r²SCAN+rVV10 predicts that C$_{14}$H$_{14}$Br$_2$N$_4$Pb [P2/c, #13] has an average volume of lead atoms by Bader partitioning of 24.5 Å3, an average volume of carbon atoms by Bader partitioning of 10.4 Å3, an average volume of nitrogen atoms by Bader partitioning of 15.4 Å3, an average volume of hydrogen atoms by Bader partitioning of 6.6 Å3 and an average volume of bromine atoms by Bader partitioning of 40.0 Å3. r2SCAN predicts that AlCu [P2$_1$/m, #11] has an average volume of copper atoms by Bader partitioning of 18.3 Å3 and an average volume of aluminum atoms by Bader partitioning of 8.8 Å3. r²SCAN+rVV10 predicts that Bi2TeSeI2 [Pm, monoclinic] has an average volume of bismuth atoms by Bader partitioning of 25.7 Å3, an average volume of tellurium atoms by Bader partitioning of 43.5 Å3, an average volume of selenium atoms by Bader partitioning of 37.1 Å3 and an average volume of iodine atoms by Bader partitioning of 45.9 Å3. r2SCAN predicts that Zn$_2$VTi [P4/mmm, #123] has an average volume of titanium atoms by Bader partitioning of 11.3 Å3, an average volume of vanadium atoms by Bader partitioning of 13.3 Å3 and an average volume of zinc atoms by Bader partitioning of 16.8 Å3.